{"formula": "IrCo5Al2", "sg": "Amm2", "case": "Pt substituting for Ir, 1 in 4", "xc": "PBEsol", "substitution energy [eV]": -0.41}
{"formula": "MgRh2Zn3Si2", "sg": "P3m1", "case": "neutral Si vacancy (site 1 of 2), 32-atom cell", "xc": "HSE06", "density of states within about 0.4 eV of the Fermi level [states/eV per atom]": 0.201}
{"formula": "MgFe6Ge4", "case": "(0001) film, about 13 Å thick (on the ordered crystal's own axes), with Sn for the outermost Ge", "xc": "HSE06", "calculated band gap [eV]": 0.00}
{"formula": "YAu2Ga2 (100) surface", "sg": "I4/mmm", "case": "7.9 Å film", "xc": "r²SCAN+SOC", "surface energy [J/m²]": 1.19}
{"formula": "YHfCoAs2 (11-20) surface", "sg": "P6_3mc", "case": "8.0 Å film", "xc": "HISS+SOC", "ionization potential [eV]": 3.96}
{"formula": "ScBiSe", "sg": "P4/nmm", "xc": "PET-OMAD-S (machine-learned potential)", "lowest optical phonon at the zone centre (negative if imaginary) [cm⁻¹]": 41.34}
{"formula": "Cd2Al8As7PS2", "sg": "Pm", "xc": "PBEsol+D3(BJ)", "remark": "doubtful: it includes the strain energy of another functional's geometry", "energy of mixing from CdAl4P4S and CdAl4As4S in the R3m structure [meV/atom]": 1.388}
{"formula": "MgIrRhAl", "sg": "F-43m", "case": "(110) surface, 8.5 Å film", "xc": "optB88-vdW", "work function [eV]": 4.74}
{"formula": "BiSb7P6Se2", "sg": "Cm", "xc": "PBEsol", "calculated band gap [eV]": 0.00}
{"formula": "hexagonal LiO", "case": "magnesium incorporated on the lithium sublattice (site 2 of 2), 1 in 16", "xc": "r²SCAN+D4", "net spin moment of the cell [μB]": 1, "largest spin moment on one atom [μB]": 0.148}
{"formula": "TiGa (001) surface", "sg": "I4_1/amd", "case": "14.4 Å film", "xc": "CHGNet 0.3.0 (machine-learned potential)", "surface energy [J/m²]": 1.13}
{"formula": "Pb2Sn2SeTe3 (010) surface", "sg": "C2/m", "case": "8.9 Å film", "xc": "HISS", "remark": "doubtful: it includes the strain energy of another functional's geometry", "surface energy [J/m²]": 0.19}
{"formula": "ZnSb2Te", "sg": "R3m", "case": "iodine incorporated on the tellurium sublattice, 1 in 7", "xc": "rVV10", "substitution energy [eV]": -0.19}
{"formula": "PtCu", "sg": "I41/amd", "case": "(001) surface, 20.9 Å film", "xc": "WC", "density of states within about 0.2 eV of the Fermi level [states/eV per atom]": 1.025}
{"formula": "Ti6C2N", "sg": "P42/mnm", "xc": "SevenNet-0 (machine-learned potential)", "energy of formation [eV per atom]": -0.97}
{"formula": "Ta2VRu5 (100) surface", "sg": "Pbam", "case": "8.0 Å film", "xc": "BEEF-vdW", "work function [eV]": 4.38}
{"formula": "NaMgSb (101) surface", "sg": "P4/nmm", "case": "11.8 Å film", "xc": "PBEsol+D3(BJ)", "electron affinity [eV]": 4.08}
{"formula": "TaVMo2O11", "sg": "R3m", "case": "two-dimensional (2D) nanosheet, 1 layer", "xc": "HSE06+D3", "calculated smallest direct gap [eV]": 2.639}
{"formula": "SnGe7Si4", "sg": "Pm", "case": "neutral germanium vacancy (site 2 of 7), 24-atom cell, from the pure elements", "xc": "r²SCAN", "remark": "doubtful: a label or description may not fit the structure that was computed", "defect formation energy [eV]": 2.50}
{"formula": "Ba3ZrRu2O9", "sg": "P63/mmc", "case": "neutral Ba vacancy (site 1 of 2), 30-atom cell", "xc": "PBEsol", "density of states within about 0.4 eV of the Fermi level [states/eV per atom]": 0.469}
{"formula": "Ca2Pt4GaSi3", "sg": "P-4m2", "case": "neutral silicon vacancy (4-fold site), 40-atom cell", "xc": "r²SCAN", "mean outward shift of the defect site's first shell of neighbours [Å]": 0.203, "largest shift of a host atom [Å]": 0.209}
{"formula": "NbCrTe5 (010) surface", "sg": "P2_1/m", "case": "9.6 Å film", "xc": "HSE06", "remark": "doubtful: it includes the strain energy of another functional's geometry", "surface energy [J/m²]": 0.62}
{"formula": "ordered Cd0.4Hg0.6Te", "sg": "Cm", "case": "neutral cadmium antisite on the mercury site (site 2 of 2), 30-atom cell, from the pure elements", "xc": "PBEsol", "defect formation energy [eV]": -0.47}
{"formula": "MgCd2HgTe4", "sg": "P3m1", "case": "neutral tellurium vacancy (next to 1 Hg and 3 Mg), 32-atom cell, from the pure elements", "xc": "HSE06", "remark": "doubtful: it includes the strain energy of another functional's geometry", "defect formation energy [eV]": 2.48}
{"formula": "Sc2Ru12P7", "sg": "P-6", "case": "S substituting for P (7-fold site), 1 in 14", "xc": "r²SCAN+D3(BJ)", "substitution energy [eV]": 0.84}
{"formula": "Ni3Ag6Sb2", "sg": "C2/m", "xc": "PBEsol", "density of states within about 0.4 eV of the Fermi level [states/eV per atom]": 0.537}
{"formula": "ScNi2Zn", "sg": "P4/mmm", "xc": "LDA", "remark": "doubtful", "mean Fermi velocity [10⁵ m/s]": 4.158}
{"formula": "La3Ag3Zn8", "sg": "C2/m", "case": "neutral lanthanum vacancy (site 2 of 2), 28-atom cell", "xc": "optPBE-vdW", "density of states within about 0.4 eV of the Fermi level [states/eV per atom]": 0.593}
{"formula": "LuCuIn (10-10) surface", "sg": "P-62m", "case": "18.9 Å film", "xc": "PBEsol", "density of states within about 0.2 eV of the Fermi level [states/eV per atom]": 0.554}
{"formula": "ZnCd5Se3TeS2", "sg": "Pm", "xc": "PBEsol", "volume [Å³ per atom]": 26.8}
{"formula": "PdNb2Se6", "sg": "C2/m", "case": "neutral selenium vacancy (site 2 of 3), 27-atom cell, from the pure elements", "xc": "rVV10", "defect formation energy [eV]": 1.94}
{"formula": "TiPd4Al3 (11-20) surface", "sg": "R-3m", "case": "6.5 Å film", "xc": "r²SCAN", "surface energy [J/m²]": 1.41}